Simulation summary

Task: estimate the r2SCAN on HSE06 geometries result for the point defect Si(Zr) in baddeleyite (zirconium oxide) (charge +1, spin 1/2, about C1 symmetry, nucleus: Zr with 7 O at 2.03 to 2.29 Å, 2.12 Å from the atom with the most spin) (remark: the isotropic part lacks core polarization; in a test radical the isotropic part was over 25% off the all-electron value).
Answer: b(⁹¹Zr) (axial hf coupling, A∥ = a + 2b) 0.60 MHz